| formula | space group | functional | ΔHf [eV per atom] | observed |
|---|---|---|---|---|
| LaPd5As2 | Immm | r2SCAN | -0.71 | - |
| Sc3Mn2Co7 | R-3m | r2SCAN | -0.22 | - |
| NbPo2 | R3m | r2SCAN+rVV10 | -0.23 | - |
| Ta6Ru5Pd | Immm | r2SCAN | -0.32 | - |
| KGaBiH | P3m1 | r2SCAN+rVV10 | -0.34 | - |
| Cs2NbCl6 | Fm-3m | r2SCAN+rVV10 | -2.06 | formation enthalpy = -1663 kJ/mol |
| CaGeN2 | Pna21 | r2SCAN | -0.79 | - |
| HfZr3C2 | P-3m1 | r2SCAN | -0.70 | - |
| samarium molybdate | C2/c | r2SCAN | -2.72 | Sm2Mo3O12 (orthorhombic, Pba2): formation enthalpy = -4276 kJ/mol |
| OsSe2Br12 | C2/m | r2SCAN+rVV10 | -0.18 | - |
| Ta2PdSe6 | C2/m | r2SCAN+rVV10 | -0.79 | - |
| ThAu2In | Fm-3m | r2SCAN | -0.70 | - |
| CoAu3Zn4 | P4/mmm | r2SCAN | -0.15 | - |
| Ba2Pd2Ga | C2/c | r2SCAN | -0.64 | - |
| HgSnBi2 | P4/mmm | r2SCAN+rVV10 | 0.18 | - |
| CuAuTe | C2/m | r2SCAN+rVV10 | 0.02 | - |